r²SCAN+rVV10 gives an unsupported 3-cation-layer Hf0.5Zr0.5O2 (110) slab cleaved from the centrosymmetric orthorhombic Pbcn phase (orientation given in the axes of a 5.0 × 5.7 × 5.2 Å cell, Hf planes alternating with Zr planes, both faces clean) (remark: not checked against measurements) a ⟨q_Bader⟩ of cations in cation layer 1 (surface layer = 1, average of both faces) of 2.63 e and a ⟨q_Bader⟩ of cations in cation layer 2 (surface layer = 1, average of both faces) of 2.68 e. GGA-PBEsol predicts that polar orthorhombic (Pca21) Hf0.5Zr0.5O2 with Lu on 12.5% of the cation sites and compensating vacancies on 3.12% of the O sites (stress-free, one quasi-random Hf14Zr14Lu4O62 cell, single domain, axis 1 the long one and 3 along the polarization as counted from fluorite) (remark: not checked against measurements) has an elastic stiffness constant C44 of 69 GPa, an elastic stiffness constant C55 of 59 GPa and an elastic stiffness constant C66 of 94 GPa. transition-state theory on r²SCAN+rVV10 (no better than guessing on published processes) predicts that the initial uptake of tetrakis(dimethylamido)hafnium after the inhibitor trimethoxy(propyl)silane (100 Pa; a layer with a one-molecule gap in each cell wherever it stays) on natively oxidised tungsten (modelled by amorphous WO3 with 4.1 OH per square nanometre) against amorphous HfO2 with 6.7 OH per square nanometre (precursor pressure of 10 Pa) (remark: this method missed its lab check on sticking probabilities; first steps on ideal surfaces, not a film's selectivity; one patch of a glass that a learned potential made; the limits are for a further step that takes 1 s or no time; this approach missed its lab check on selectivity; uptake on oxidised W is rough) has a lower limit of log10(uptake rate on oxidized W / uptake rate on HfO2) at 150 °C of 2.2 and an upper limit of log10 of the uptake rate on oxidised W over that on HfO2 at 150 °C of 9.7. RPBE on rescaled rev-vdW-DF2 geometries gives stepped Ru(10-15) with one Ru atom at a depth of 0.8 Å replaced by Al (remark: the same calculation in rev-vdW-DF2 missed its lab check on pure metals) an E_sub (Al replacing Ru, solid Al and Ru as references) of -1.52 eV and a segregation energy ΔE_seg referenced to a like site 3.9 Å beneath the surface (negative values favour this site) of -0.74 eV. GGA-PBEsol gives vacancies created by randomly removing Os atoms in osmium monosilicide in Pm-3m (12% of Os sites, equivalent to 6.1 per 100 total lattice sites) a root mean square deviation (RMSD) of atomic positions from the lattice sites of 0.09 Å and a largest principal strain against the perfect crystal at equal volume (in any cell, uncertain by up to 2 points) of 0.4 %. r²SCAN on r²SCAN+rVV10 geometries gives a surface Zr atom (bonded to 6 O, and to Cl of the adsorbate; 1.6 Å below the adsorbate-free surface's top heavy atom) beside intact adsorbed SiMe3Cl on hydroxylated monoclinic ZrO2 (-111) facet with 4.5 μ-OH groups per nm² (surface concentration Γ = 0.75 nm⁻²) (remark: at best metastable, as a reacted form is lower) a Q_Bader of Zr (ground state) of 2.63 e and a Bader charge of Zr with the core hole (hole charge included) of 2.68 e. ωB97M(2)//PBE0-D3(BJ) gives the gas-phase reaction PCl2Br → PCl2 + Br a bond dissociation enthalpy, ΔH_298 of 256.3 kJ/mol. one-shot HSE06 on r²SCAN+rVV10 orbitals and geometries gives a (100)-cut slab of alpha-PbO2-type TiO2 (Pbcn) with 10 cationic layers and vacuum on both sides (indices based on a 4.5 × 5.5 × 4.9 Å unit cell, bare surfaces) (remark: not checked against measurements; the k-mesh can miss a band edge) a VBM depth below the mean vacuum level of the two faces of 8.86 eV. r²SCAN predicts that As-for-Si substitution at the CSL interface of tetragonal WSi2(110) and WC-type TaN(0001) (Ta-terminated) (site of lowest segregation energy, one solute atom per 0.71 nm², near-coincidence match of 4:9 surface cells, in-plane rotation 0.2°, misfit accommodated by straining TaN 3.1% and 2.3%) (remark: an idealized interface, with no sites tried inside the TaN) has a distance from the As solute to the nearest Ta atom of 2.52 Å, a distance from the As solute to the nearest W atom of 2.54 Å, a distance from the As solute to the nearest Si atom of 2.59 Å, a Bader charge of the arsenic solute of -0.73 e and a V_Vor(As solute) of 14.2 Å3. PBE0-D3(BJ)//ωB97X-D3(BJ) gives the gas-phase dissociation SiCpF2 → SiCpF + F (remark: not checked against measurements) a bond dissociation energy at 0 K of 4.25 eV. r²SCAN+rVV10 predicts that a Si atom (bonded to 3 H and N, and to N of the surface) of intact adsorbed trisilylamine on bare TiN(100) surface (surface concentration Γ = 0.86 nm⁻²) (remark: at best metastable, as a reacted form is lower) has a minimum bond distance r_min(Si–H) of 1.50 Å, a longest Si-H bond distance of 1.63 Å, a bond length d(Si-N) of 1.83 Å, an adsorbate–surface Si–N bond length of 1.75 Å and a height above the topmost non-hydrogen atom of the adsorbate-free surface of 1.8 Å. DD-r²SCAN predicts that the Cu-Li pair (Cu_{Zn}–Li_{Zn}) in B4 zinc oxide (lowest-energy structure taken separately for each charge) (remark: not checked against measurements) has a lowest eigenvalue of the elastic dipole tensor in charge state -1, with the Fermi level at the VBM (positive for lattice expansion) of -4.0 eV, an intermediate principal value of the elastic dipole tensor (positive = expansive) for charge state -1, Fermi level at the VBM of -3.2 eV and a P1 in the -1 charge state for EF = Ev (elastic dipole principal values ordered P1 ≥ P2 ≥ P3, positive for dilatation of the crystal) of -3.2 eV. r²SCAN+rVV10 predicts that the reaction O-H* + TiCl4 → O-TiCl3* + HCl at a full inhibitor layer of acetic acid (bound by AcOH + OH* → C2H3O2* + H2O; 3.4 per nm²) on non-crystalline SiO2 with 4.1 surface OH groups per square nanometer (cell footprint 1.45 nm²) (remark: one patch of a glass that a learned potential made; the slab has a lower form) has a q_Bader of the reacting O atom at the transition state of -1.48 e, a q_Bader of the reacting H atom at the transition state of 0.44 e, a q_Bader of the reacting Ti atom at the transition state of 2.16 e and a q_Bader of the reacting Cl atom at the transition state of -0.44 e. GGA-PBEsol gives random substitution of silicon by nickel in nickel disilicide in Fm-3m (9% of Si sites, equivalent to 5.8 per 100 total lattice sites) a typical spacing from one nickel atom to the closest other nickel atom of 2.47 Å, a typical separation of Ni from its nearest Si neighbour of 2.28 Å and a typical spacing from one silicon atom to the closest other silicon atom of 2.64 Å. HSE predicts that diffusion of interstitial Cl in bixbyite indium oxide in Ia-3 (path: the lowest for long-range travel, charge +1) (remark: not checked against measurements) has a migration energy of 1.48 eV. ωB97M-V//PBE0-D3(BJ) predicts that the gas-phase reaction Al(CH3CH(CH2)CH3)2(dmap) → Al(CH3CH(CH2)CH3)(dmap) + CH3CH(CH2)CH3 (dmap: 1-dimethylamino-2-propoxide) (remark: not checked against measurements) has a ΔrH(298 K) of 362.6 kJ/mol. r²SCAN+rVV10 gives the reaction Hf-O + H2 → Hf-H + H-O of one molecule with one Hf-O bond in HfSiO4 (amorphous) (for cleavage of one 2.1 Å bond selected for a low transition-state energy, where the attacked Hf has 5 O neighbors and the departing O has 3 Hf neighbors, with angles of 97° and 108° to the bond at that O) (remark: this method missed its lab check on reaction energies; a learned potential made the glass; the search is unsure in glasses with a metal; the attacked bond doesn't fully break) a Gibbs energy of reaction ΔrG (25 °C, all partial pressures 1 bar) of 1.41 eV, a Gibbs energy of reaction ΔrG (400 °C, all partial pressures 1 bar) of 1.87 eV and a Gibbs energy of reaction ΔrG (900 °C, all partial pressures 1 bar) of 2.48 eV. LC-ωPBE-D3(BJ)/SMD//B3LYP-D4 gives HBr attack on an InCl2(H2O)-AsH2 cluster representing InAs with In–As bond rupture in aqueous medium (extra explicit H2O: 3, etchant: 1 mol/L, preassociated, pathway: metal binds incoming ligand first) (remark: this method missed its lab check; includes the metal's uptake of water; the metal may hold too few waters) a reactant-complex free energy at 25 °C, referenced to the free reactants of 15.7 kJ/mol, a Gibbs energy of activation Δ‡G for TS1 measured from the isolated reactants (formation of the In-Br bond, 25 °C) of 28.3 kJ/mol, a G_rel of the 1st intermediate (intact bond, new metal-bound group other than H2O, T = 25 °C, referenced to separated reactants) of -17.4 kJ/mol, a relative Gibbs energy of TS2 (hydrogen transfer, 25 °C, separated reactants as zero) of 19.4 kJ/mol, a relative Gibbs energy ΔG of INT2 (bond uncleaved, incoming non-water group bound to the metal, 25 °C, separated reactants as zero) of -21.3 kJ/mol and a TS3 free energy vs. free reactants (In-As bond rupture, 25 °C) of -7.3 kJ/mol. PBE0-D3(BJ)//ωB97X-D3(BJ) predicts that gaseous Ru(tBu-dad) (name: (1,4-di-tert-butyl-1,4-diazabutadiene)ruthenium) (remark: the singlet is spin-contaminated, so the true gap may differ much; a ground state's spin is unsure) has an Eel(S = 0) − Eel(S = 1) of 0.00 eV. HSE06-D3(BJ) on r²SCAN+rVV10 geometries predicts that one Br atom + free-standing SV graphene (one C vacancy) (remark: barely checked against measurements) has an atomic binding energy at the strongest binding site (free-atom reference, exothermic positive) of 2.39 eV and an energy relative to ½ Br2 (at its deepest site) of -1.24 eV. r²SCAN predicts that a Ga atom (neighbours O at 1.86, 1.90, 1.91 and 1.94 Å; nearest metal Zn at 2.94 Å; 2.05 Å from the defect) at an O vacancy (charge +1; the missing O was bonded to 2 In and 2 Ga; nearest metals In at 2.0 Å, Ga at 2.1 Å, Ga at 2.3 Å, In at 2.6 Å and Zn at 2.9 Å) in a-InGaZnO4 (remark: not checked against measurements; a learned potential made the glass; it may ionize in a larger cell; this method's Ga and In couplings were 30 to 70% too small in two measured radicals; the isotropic part lacks core polarization; this form is never the stable one in HSE06) has a ⁶⁹Ga Fermi-contact hyperfine constant of 281 MHz, a ⁶⁹Ga hyperfine tensor eigenvalue closest to zero of 258 MHz, a ⁶⁹Ga hyperfine coupling Ayy (intermediate-magnitude principal value) of 261 MHz and a ⁶⁹Ga HFC tensor principal value of greatest magnitude of 324 MHz. PBE0-D3(BJ) on r²SCAN+rVV10 geometries predicts that the reaction Si-O + NH3 → Si-NH2 + H-O of one molecule with one Si-O bond in organosilica glass (SiCOH) with Si:CH3 = 3:1 (model composition Si30C10O55H30) (for one representative 1.6 Å Si–O bond, attacked Si coordinated by 4 O, leaving O by 2 Si, Si–O–Si angle 153°) (remark: not checked against measurements; the glass is a bond-switching model) has an E(pre-reaction complex) − E(empty glass) − E(free molecule) of 1.22 eV. r²SCAN+rVV10 gives Al0.75Sc0.25N with dual cation substitution by Ca (2.08%) and Zr (2.08%) in the layered-hexagonal (h-BN-type) phase, layers held planar (0 GPa, Al34Sc12ZrCaN48 quasirandom supercell, single configuration) a CN_eff(Zr) of 4.9, an average first-shell bond length of Zr of 2.095 Å, a CN_eff(N) of 4.5 and an average first-shell bond length of N of 2.005 Å. r²SCAN + Landauer transport gives Ag at the Σ5(001) twist GB in fcc Cu (substitutional at Cu site, 3.13 solute atoms/nm²) (remark: this method missed its lab check on pure metals' clean boundaries; may not be converged) an impurity-induced excess boundary resistance (resistance × area) of 0.006 fΩ m², a specific resistance of 0.164 fΩ m², an average reflection probability R of 15.3 % and a specific Landauer conductance (per unit area) of 0.9372 ×10¹⁵ S/m².